NbMo₄ (space group R-3m) by PBEsol => K_0 261 GPa
lonsdaleite (C) by PET-OMAD-S (machine-learned potential) => K_0 429 GPa [experiment: C (diamond, Fd-3m): bulk modulus = 442 GPa (isothermal)]
Cu₂NiPt (space group P4/mmm) by HSE06 => K_0 180 GPa
LaPdSi (space group P-6m2) by PBEsol => K_0 98 GPa
Pb₂CrSbO₆ (space group C2/m) by PBEsol => K_0 167 GPa
ScRuGa₅ (space group P4/mmm) by PBEsol => K_0 105 GPa
Cd₅Se₄Te (space group R3m) by PET-OMAD-S (machine-learned potential) => K_0 49 GPa
AgLiHgSiS4 (space group I-4) by Hartree-Fock+SOC => K_0 45 GPa
Mg₃ZrPd₄ (space group P4/mmm) by PET-OMat-S (machine-learned potential) => K_0 96 GPa
AuZn₂Al₆ (space group P-62m) by HISS => K_0 65 GPa
ScAuZnIn (space group F-43m) by PET-OMAD-S (machine-learned potential) => K_0 93 GPa
NbMo (space group Imma) by r2SCAN => K_0 223 GPa